α-quartz SiO2 (space group P3221), Hf on Si's site next to interstitial O, charge -1, C1 symmetry / PBEsol at r2SCAN's lattice / O–Si bond length at the defect 1.787 Å